According to PBE0, MgHfO3 in C2/m has a calculated E_g of 6.8 eV. According to r²SCAN, ZrCo4Si2 in P4_2/mnm, no. 136 has a calculated E_g of 0.0 eV. According to HSE06, Ag3SCl in Pm-3m, no. 221 has a calculated E_g of 2.4 eV. According to PBE, BaCu2O2 in I4_1/amd, no. 141 has a calculated E_g of 1.4 eV.